Al2Bi2Rb2O7 in P-3m1, #164 by PBE => formation energy per atom -2.05 eV/atom
ZrCl4 in P2/c by r²SCAN+rVV10 (remark: doubtful: it includes the strain energy of another functional's geometry) => formation energy per atom -2.15 eV/atom [measured: formation enthalpy = -980.52 kJ/mol (polycrystal, 298.15 K, chlorination calorimetry)]
Fe2P-type Pt2Ge in P-62m, #189 by LDA (remark: doubtful: it includes the strain energy of another functional's geometry) => formation energy per atom -0.34 eV/atom
Sn3SiO8 in Pmmm by PBE => formation energy per atom -1.74 eV/atom